Simulation summary

| Compound | Functional | Zn-Si distance to the leaving ligand in the reactant [Å] | Total Wiberg-Mayer bond order to the leaving ligand | Relaxed force constant of the bond that breaks [N/m] | Bader charge on the leaving ligand in the reactant [e] | Electronic dissociation energy to unrelaxed fragments [kJ/mol] |
|---|---|---|---|---|---|---|
| gas-phase reaction Zn(SiH3)2 → Zn(SiH3) + SiH3 | PBE0-D3(BJ) | 2.373 | 0.58 | 128 | -0.15 | 281 |
| gas-phase reaction Zn(SiCl3)Cl → ZnCl + SiCl3 | PBE0-D3(BJ) | 2.323 | 0.62 | 149 | -0.14 | 291 |